* restructured bare (001) surface of monoclinic HfO2 following exchange of 5.7 oxygen atoms per nm² for 2 Cl apiece, reaction O(surface) + 2 HCl(g) → 2 Cl(surface) + H2O(g), surface unit cell of 1.05 nm²: r²SCAN+rVV10 (remark: not checked against measurements; a rebuilt layer, which a real surface needn't reach) avg. reaction energy, zero to current coverage -1.39 eV, average ΔE of reaction over the coverage range from 2.8 per nm² to the present coverage -0.79 eV